compound & system & functional & remark & result \\
\hline
amorphous-phase SiO2 & reaction Si-O + H2O → Si-OH + H-O of one molecule with one Si-O bond, at one 1.65 Å bond picked for a low product, with the attacked Si bonded to 4 O, and the leaving O to 2 Si at an angle of 157° to the bond & r²SCAN+rVV10 & a learned potential made the glass & zero-point energy correction to the pre-reaction complex energy (relative to the free gas and the empty glass) 0.13 eV; zero-point energy correction to the transition-state energy relative to the free gas and the empty glass 0.02 eV; ZPE(products) − ZPE(free reactant molecule) − ZPE(empty glass) 0.11 eV \\
porous organosilicate glass (SiCOH) with two methyl groups to three Si (modelled as Si27C18O45H54) & reaction Si-O + HF → Si-F + H-O of one molecule with one Si-O bond, at one 1.62 Å bond picked for a low transition state, with the attacked Si bonded to 3 O and 1 C, and the leaving O to 2 Si at an angle of 136° to the bond & r²SCAN+rVV10 & the glass is a bond-switching model & zero-point energy correction to the pre-reaction complex energy (relative to the free gas and the empty glass) 0.07 eV; ZPE(products) − ZPE(free reactant molecule) − ZPE(empty glass) 0.09 eV \\
P-doped silica glass (PSG, atomic P/Si = 1/8, Si32P4O74 supercell) & reaction P-O + H2O → P-OH + H-O of one molecule with one P-O bond, at one 1.54 Å bond picked as typical, with the attacked P bonded to 4 O, and the leaving O to 1 P and 1 Si at an angle of 157° to the bond & r²SCAN+rVV10 & the glass is a bond-switching model; other bonds change too & zero-point energy correction to the pre-reaction complex energy (relative to the free gas and the empty glass) 0.15 eV \\
amorphous HfO2 & reaction Hf-O + H2O → Hf-OH + H-O of one molecule with one Hf-O bond, at one 2.2 Å bond picked as typical, with the attacked Hf bonded to 6 O, and the leaving O to 4 Hf at angles of 99°, 102° and 105° to the bond & r²SCAN+rVV10 & a learned potential made the glass; other bonds change too & zero-point energy correction to the pre-reaction complex energy (relative to the free gas and the empty glass) 0.12 eV \\
hydrogenated amorphous silicon nitride (SiN:H) with 20% H (modelled as Si44N62H26) & reaction Si-H + HBr → Si-Br + H2 of one molecule with one Si-H bond, at one 1.48 Å bond picked as typical, with the attacked Si bonded to 2 H and 2 N, and the leaving H to 1 Si & r²SCAN+rVV10 & the glass is a bond-switching model & zero-point energy correction to the pre-reaction complex energy (relative to the free gas and the empty glass) 0.06 eV; ZPE correction to the reaction energy (relative to the free gas and the empty glass, by-product removed to the gas phase) -0.10 eV \\
hydrogenated amorphous SiCN with 39 atomic percent hydrogen (simulated as Si36N22C28H54) & reaction Si-N + HF → Si-F + H-N of one molecule with one Si-N bond, at one 1.77 Å bond picked for a low transition state, with the attacked Si bonded to 1 H and 3 N, and the leaving N to 1 H and 2 Si at angles of 114° and 126° to the bond & r²SCAN+rVV10 & the glass is a bond-switching model & zero-point energy correction to the pre-reaction complex energy (relative to the free gas and the empty glass) 0.07 eV; ZPE(products) − ZPE(free reactant molecule) − ZPE(empty glass) 0.12 eV \\
amorphous SiBCN with 8% H (modelled as Si28B24N54C8H10) & reaction Si-N + HF → Si-F + H-N of one molecule with one Si-N bond, at one 1.78 Å bond picked as typical, with the attacked Si bonded to 4 N, and the leaving N to 3 Si at angles of 111° and 122° to the bond & r²SCAN+rVV10 & the glass is a bond-switching model; this glass's gap and easiest reactions may be those of defects & zero-point energy correction to the pre-reaction complex energy (relative to the free gas and the empty glass) 0.04 eV; zero-point energy correction to the transition-state energy relative to the free gas and the empty glass -0.01 eV; ZPE(products) − ZPE(free reactant molecule) − ZPE(empty glass) 0.12 eV \\
amorphous-phase Si4O5N2 & reaction Si-O + HF → Si-F + H-O of one molecule with one Si-O bond, at one 1.59 Å bond picked as typical, with the attacked Si bonded to 4 O, and the leaving O to 2 Si at an angle of 128° to the bond & r²SCAN+rVV10 & a learned potential made the glass & zero-point energy correction to the pre-reaction complex energy (relative to the free gas and the empty glass) 0.08 eV \\
a-SiO2 with OH:Si = 1:6 (Si36O75H6 cell) & reaction Si-OH + NH3 → Si-NH2 + H2O of one molecule with one Si-OH bond, at one 1.61 Å bond picked for a low transition state, with the attacked Si bonded to 4 O, and the leaving O to 1 H and 1 Si at an angle of 131° to the bond & r²SCAN+rVV10 & the glass is a bond-switching model & zero-point energy correction to the pre-reaction complex energy (relative to the free gas and the empty glass) 0.07 eV; ZPE correction to the reaction energy (relative to the free gas and the empty glass, by-product removed to the gas phase) -0.02 eV \\
amorphous silicon oxycarbide with 9% C and no H (modelled as Si42C10O64) & reaction Si-O + HCl → Si-Cl + H-O of one molecule with one Si-O bond, at one 1.67 Å bond picked as typical, with the attacked Si bonded to 3 O and 1 C, and the leaving O to 2 Si at an angle of 131° to the bond & r²SCAN+rVV10 & the glass is a bond-switching model & zero-point energy correction to the pre-reaction complex energy (relative to the free gas and the empty glass) 0.05 eV; zero-point energy correction to the transition-state energy relative to the free gas and the empty glass 0.10 eV; ZPE(products) − ZPE(free reactant molecule) − ZPE(empty glass) 0.17 eV \\
amorphous-phase Al3O3N & reaction Al-O + H2O → Al-OH + H-O of one molecule with one Al-O bond, at one 1.85 Å bond picked for a low transition state, with the attacked Al bonded to 4 O and 1 N, and the leaving O to 3 Al at angles of 132° and 139° to the bond & r²SCAN+rVV10 & a learned potential made the glass; other bonds change too & zero-point energy correction to the pre-reaction complex energy (relative to the free gas and the empty glass) 0.15 eV; ZPE(products) − ZPE(free reactant molecule) − ZPE(empty glass) 0.16 eV \\
amorphous organosilicate dielectric (SiCOH) containing one -CH3 group per silicon atom (simulated as Si22C22O33H66) & reaction Si-O + HCl → Si-Cl + H-O of one molecule with one Si-O bond, at one 1.63 Å bond picked as typical, with the attacked Si bonded to 3 O and 1 C, and the leaving O to 2 Si at an angle of 133° to the bond & r²SCAN+rVV10 & the glass is a bond-switching model & zero-point energy correction to the pre-reaction complex energy (relative to the free gas and the empty glass) 0.06 eV; ZPE(products) − ZPE(free reactant molecule) − ZPE(empty glass) 0.13 eV \\